Simulation summary

formula  system  theory  remark  thermochemical threshold energy at 0 K [eV]
gas-phase dissociative electron attachment e⁻ + BMe2(NMe2) → BMe2⁻ + NMe2  -  r2SCAN-D4//ωB97X-D3(BJ)  not checked against measurements  5.03
gas-phase dissociative electron attachment e⁻ + InH2(OEt) → InH2 + OEt⁻  -  CCSD(T)//ωB97X-D3(BJ)  not checked against measurements  1.78
gas-phase dissociative electron attachment e⁻ + n-C6H14 → CH3CH2CH2CH2CH2⁻ + CH3  parent molecule: hexane  ωB97M-V//ωB97X-D3(BJ)  not checked against measurements  3.82
the gas-phase ion-pair formation e⁻ + Hacnac → CH3NHC(CH2)CHC(O)CH3⁺ (rearranged) + H⁻ + e⁻  parent molecule: 4-methylamino-3-penten-2-one  ωB97M-V//ωB97X-D3(BJ)  not checked against measurements  9.96
gas-phase DEA pathway from SbCl3(NH3) to Cl plus a SbCl2(NH3)⁻ ion consisting of weakly bound subunits  -  CCSD(T)//ωB97X-D3(BJ)  not checked against measurements; a ground state's spin is unsure  1.57
gas-phase dissociative ionization e⁻ + TiCl3(OiPr) → TiCl3 + OiPr⁺ (rearranged) + 2 e⁻  -  PBE0-D3(BJ)//ωB97X-D3(BJ)  not checked against measurements  9.67
SiFBr + O⁺ + 2e⁻ channel in the electron ionization of gas-phase SiOFBr  -  B2GP-PLYP-D3(BJ)//ωB97X-D3(BJ)  not checked against measurements  19.05
gas-phase dissociative electron attachment e⁻ + Sn(CH2Ph)Cl3 → Sn(CH2Ph)Cl2⁻ + Cl  -  PBE0-D3(BJ)//ωB97X-D3(BJ)  not checked against measurements  0.41
gas-phase dissociative electron attachment e⁻ + Ta(NtBu)(NEtMe)3 → Ta(NEtMe)3⁻ + NtBu  -  PBE0-D3(BJ)//ωB97X-D3(BJ)  not checked against measurements; the double hybrid and the other functionals disagree  6.20
gas-phase ion-pair formation e⁻ + Zr(SiMe3)Cl3 → Zr(SiMe3)Cl2⁺ (rearranged) + Cl⁻ + e⁻  -  B2GP-PLYP-D3(BJ)//ωB97X-D3(BJ)  not checked against measurements  7.92
gas-phase dissociative electron attachment e⁻ + In(CH2Ph)Cl2 → InCl2⁻ + CH2Ph  -  B2GP-PLYP-D3(BJ)//ωB97X-D3(BJ)  not checked against measurements; spin-contaminated  -1.03
gas-phase ion-pair formation e⁻ + Ti(vinyl)Cl3 → Ti(vinyl)Cl2⁺ + Cl⁻ + e⁻  -  CCSD(T)//ωB97X-D3(BJ)  not checked against measurements; some of this molecule's thresholds have a large triples correction  8.38
reaction Ga(OH)(g) + e⁻ → Ga⁻(g) + OH(g)  -  B2GP-PLYP-D3(BJ)//ωB97X-D3(BJ)  not checked against measurements; an atom's spin-orbit lowering may be too small  4.53
electron-induced cleavage of a free Rh(SiH3)(CO)4 molecule into neutral Rh(CO)4, the SiH3⁺ fragment ion and 2 outgoing electrons  -  B2GP-PLYP-D3(BJ)//ωB97X-D3(BJ)  not checked against measurements  10.96
electron-impact ion-pair formation from gas-phase SiO(OH)2 yielding SiO(OH)⁺ and OH⁻  -  r2SCAN-D4//ωB97X-D3(BJ)  not checked against measurements  12.85
gas-phase negative-ion formation process SiO + e⁻ → O⁻ + Si  -  PBE0-D3(BJ)//ωB97X-D3(BJ)  not checked against measurements  6.46